{"formula": "AuInO2", "sg": "R-3m", "case": "neutral Au-on-In antisite, 28-atom cell, from the pure elements", "xc": "DFT (PBEsol)", "ΔEf [eV]": 5.06}
{"formula": "In2AlPAs2(010)", "sg": "Cm, no. 8", "case": "film 4.2 angstroms in thickness", "xc": "HSE06@PBE", "calculated band gap [eV]": 2.46}
{"formula": "CaBi2(001)", "sg": "Cmcm, no. 63", "case": "film 6.8 angstroms in thickness", "xc": "DFT (PBEsol)", "mean nearest-neighbour (NN) spacing [Å]": 3.240, "vertical distance between the film's topmost and bottommost nuclei [Å]": 4.745, "smallest interatomic separation [Å]": 3.096}
{"formula": "Cd3In", "sg": "Immm, no. 71", "xc": "PET-OMAD-S (machine-learned potential)", "E_f [eV/atom]": 0.03}
{"formula": "Pt3TeS3Se2", "sg": "Cm", "case": "neutral Se vacancy (site 2 of 2), 27-atom cell, from the pure elements", "xc": "PET-OMat-S (machine-learned potential)", "remark": "doubtful: it includes the strain energy of another functional's geometry", "ΔEf [eV]": 1.35}
{"formula": "monoclinic ZrO2(001)", "case": "film 5.2 angstroms in thickness", "xc": "DFT (PBEsol)", "CBM depth below vacuum [eV]": 3.19, "experiment": "ZrO2 (phase not stated): electron affinity 2.07 eV"}
{"formula": "TaPtS4", "case": "sheet", "xc": "DFT (PBE)", "WF [eV]": 5.12}
{"formula": "Hf2TiN3", "sg": "Immm, no. 71", "xc": "DFT (PBEsol)", "calculated density [g/cc]": 11.51, "mean nearest-neighbour (NN) spacing [Å]": 2.193, "a-axis length [Å]": 3.125, "lattice parameter b [Å]": 4.413, "unit-cell parameter c [Å]": 9.353, "average distance from Hf to its 6 nearest neighbors [Å]": 2.211}
{"formula": "GeSi2O6", "sg": "C2, no. 5", "case": "neutral Si antisite on the Ge site, 36 atoms/cell", "xc": "DFT (PBE)", "average outward displacement of the defect's nearest neighbors [Å]": -0.122, "largest displacement of a host atom [Å]": 0.153}
{"formula": "P", "sg": "Cmce, no. 64", "case": "substitutional Se dopant, substituted fraction x = 1/24", "xc": "PBEsol+D3(BJ)", "remark": "doubtful: it includes the strain energy of another functional's geometry", "ΔE_sub [eV]": 0.60}
{"formula": "CoNiSi2", "sg": "Pmmm, no. 47", "case": "(100) biaxial strain, ε∥ = -3.6%", "xc": "DFT (PBEsol)", "near-Fermi-level density of states (DOS, window half-width ≈ 0.4 eV) [states/eV per atom]": 0.523}
{"formula": "BiInS3", "case": "In-site Ge in a sheet, substituted fraction x = 1/7", "xc": "r2SCAN+rVV10", "remark": "doubtful: it includes the strain energy of another functional's geometry", "ΔE_sub [eV]": 1.65}
{"formula": "In2AlSb3", "sg": "P3m1, no. 156", "xc": "DFT (PBEsol)", "a-axis length [Å]": 4.526, "unit-cell parameter c [Å]": 11.08}
{"formula": "t-HfO2(100)", "case": "film 7.1 angstroms in thickness", "xc": "r2SCAN meta-GGA", "surface energy γ [J m-2]": 1.26}
{"formula": "GeSi5C6", "sg": "P3m1", "case": "N substituting for C (site 6 of 6), 1 in 24", "xc": "DFT-LDA", "remark": "doubtful", "net magnetic moment of the simulation cell (spin only) [μ_B]": 0.000, "max. atomic spin moment ms [μ_B]": 0.000}
{"formula": "Na3CuO2", "sg": "R-3c", "case": "Zn substituting for Cu, 1 in 4", "xc": "DFT (PBE)", "a-axis length [Å]": 6.887, "unit-cell parameter c [Å]": 13.81, "average distance from the dopant site to its 2 nearest neighbors [Å]": 1.826, "per-atom volume change ΔV/V0 [%]": 3.752}
{"formula": "CoPtCu", "sg": "P3m1, no. 156", "xc": "EAM (force field)", "volume [Å3/atom]": 12.4}
{"formula": "Cs2CdSe2O6", "sg": "R-3m, no. 166", "case": "Cd-site Al, substituted fraction x = 1/4", "xc": "PET-OMat-S (machine-learned potential)", "ΔE_sub [eV]": -2.50}
{"formula": "Cd2AsBr(11-20)", "sg": "P3m1, no. 156", "case": "film 6.7 angstroms in thickness", "xc": "DFT (PBEsol)", "remark": "doubtful: it includes the strain energy of another functional's geometry", "surface energy γ [J m-2]": 0.26}
{"formula": "Sr2MgB2O6(100)", "sg": "C2/m, no. 12", "case": "film 11.8 angstroms in thickness", "xc": "DFT (PBEsol)", "CBM depth below vacuum [eV]": 1.03}
{"formula": "PbCl2-type ThS2(001)", "case": "film 4.3 angstroms in thickness", "xc": "DFT (PBEsol)", "ionization potential [eV]": 6.84}
{"formula": "GeS", "case": "S-site P in a sheet, substituted fraction x = 1/16", "xc": "DFT (PBEsol)", "remark": "doubtful", "net magnetic moment of the simulation cell (spin only) [μ_B]": 0.492, "max. atomic spin moment ms [μ_B]": 0.042}
{"formula": "Si3Ge2Sn(11-20)", "sg": "P3m1, no. 156", "case": "H-terminated 6.0 Å slab", "xc": "DFT-LDA", "CBM depth below vacuum [eV]": 3.39}
{"formula": "Pb5S4Te", "sg": "C2/m", "xc": "DFT (PBE)", "smallest interatomic separation [Å]": 2.929}